First-principles data

Compound  Space group  Method  Result
SrScAu2  P4/mmm  DFT-r2SCAN  DOS at E$_F$ with SOC 0.72 per eV per atom
ordered LaAu$_2$Sn$_{0.5}$Ge$_{1.5}$  P$\bar{4}$m2  DFT-r2SCAN  DOS at E$_F$ with SOC 0.37 per eV per atom
LaSbTe  I4/mmm  r²SCAN+rVV10  DOS at E$_F$ with SOC 0.20 per eV per atom
LaRh2Bi2  P4/nmm  DFT-r2SCAN  DOS at E$_F$ with SOC 0.61 per eV per atom
Ba$_2$AlTe$_3$O$_{12}$  R$\bar{3}$m  DFT-r2SCAN  DOS at E$_F$ with SOC 0.12 per eV per atom
La$_{12}$Co$_5$Sn  Immm  DFT-r2SCAN  DOS at E$_F$ with SOC 0.67 per eV per atom
VMoRhPt  Pmmm  DFT-r2SCAN  DOS at E$_F$ with SOC 0.53 per eV per atom
Hf3Co6Si2  Im-3m  DFT-r2SCAN  DOS at E$_F$ with SOC 0.70 per eV per atom; cohesion energy calculated with SO coupling 5.52 eV atom⁻¹
MgIr$_2$Cu  C2/m  DFT-r2SCAN  DOS at E$_F$ with SOC 0.50 per eV per atom; cohesion energy calculated with SO coupling 4.74 eV atom⁻¹
CsRhPuS$_3$  P2$_1$/m  r²SCAN+rVV10  DOS at E$_F$ with SOC 0.61 per eV per atom
Ni$_6$IrCu$_2$  C2/m  DFT-r2SCAN  DOS at E$_F$ with SOC 1.12 per eV per atom; cohesion energy calculated with SO coupling 4.51 eV atom⁻¹
ordered Ba$_{0.5}$Sr$_{0.5}$Sn$_2$  P2/m  DFT-r2SCAN  DOS at E$_F$ with SOC 0.06 per eV per atom
Sr$_2$Pt$_4$Ga$_3$As  P$\bar{4}$m2  DFT-r2SCAN  DOS at E$_F$ with SOC 0.39 per eV per atom
Sm$_2$Te$_5$  Cmcm  r²SCAN+rVV10  DOS at E$_F$ with SOC 0.17 per eV per atom
Hf$_2$TiN$_3$  Immm  DFT-r2SCAN  DOS at E$_F$ with SOC 0.28 per eV per atom; cohesion energy calculated with SO coupling 7.06 eV atom⁻¹
Sc$_2$Ga$_3$Sn$_3$  Pmmm  DFT-r2SCAN  DOS at E$_F$ with SOC 0.42 per eV per atom
Ba$_2$Pt  Fm$\bar{3}$m  DFT-r2SCAN  DOS at E$_F$ with SOC 0.60 per eV per atom
TaNb$_2$W$_2$Mo$_4$  C2/m  DFT-r2SCAN  DOS at E$_F$ with SOC 0.47 per eV per atom
HfNbGa  P4/nmm  DFT-r2SCAN  DOS at E$_F$ with SOC 0.73 per eV per atom
sigma-phase Ta$_2$Al  -  DFT-r2SCAN  DOS at E$_F$ with SOC 0.55 per eV per atom; cohesion energy calculated with SO coupling 6.51 eV atom⁻¹
YSc$_2$Ir  Cmcm  DFT-r2SCAN  DOS at E$_F$ with SOC 1.17 per eV per atom; cohesion energy calculated with SO coupling 5.23 eV atom⁻¹
CaCuSn4  Cmcm  DFT-r2SCAN  DOS at E$_F$ with SOC 0.44 per eV per atom
Ta$_4$Ni$_4$Ir$_5$  I4/m  DFT-r2SCAN  DOS at E$_F$ with SOC 0.47 per eV per atom; cohesion energy calculated with SO coupling 6.68 eV atom⁻¹
Ni6SnSb  P4/mmm  DFT-r2SCAN  DOS at E$_F$ with SOC 0.45 per eV per atom
ZrTaFeRu  P4mm  DFT-r2SCAN  DOS at E$_F$ with SOC 0.50 per eV per atom; cohesion energy calculated with SO coupling 6.28 eV atom⁻¹
Ca2Pt4Ge3Bi  P-4m2  DFT-r2SCAN  DOS at E$_F$ with SOC 0.45 per eV per atom
Li$_2$Au$_2$GaGe  P$\bar{6}$m2  DFT-r2SCAN  DOS at E$_F$ with SOC 0.25 per eV per atom
CoTh$_4$Se$_2$S  P2/m  r²SCAN+rVV10  DOS at E$_F$ with SOC 0.61 per eV per atom
La$_4$Pd$_3$Sn  Pmm2  DFT-r2SCAN  DOS at E$_F$ with SOC 0.66 per eV per atom
LaNiRhSnAs  P4/nmm  DFT-r2SCAN  DOS at E$_F$ with SOC 0.57 per eV per atom
Pd$_2$PtTe$_4$  C2/m  DFT-r2SCAN  DOS at E$_F$ with SOC 0.47 per eV per atom
NiRh$_2$Sn$_4$  R$\bar{3}$m  DFT-r2SCAN  DOS at E$_F$ with SOC 0.42 per eV per atom